* Ti2ZrN3 (No. 164), neutral hydrogen interstitial, 24 atoms per supercell, pure elements as reference: DFT (PBE) defect formation enthalpy ΔHf 1.82 eV